DFT results

Formula  Functional  Remark  Result
cubic antiperovskite Ca3PN(110) deposited on cubic TbNiSb(110)  r²SCAN+rVV10 with HSE06 band edges  4f levels left out  valence band step from TbNiSb to Ca3PN 0.38 eV; conduction band step from TbNiSb to Ca3PN 1.55 eV
F-43m NbFeSb(100) on Fm-3m NiO(100)  r²SCAN+rVV10 with HSE06 band edges  -  valence band step from NiO to NbFeSb 1.24 eV; conduction band step from NiO to NbFeSb -2.13 eV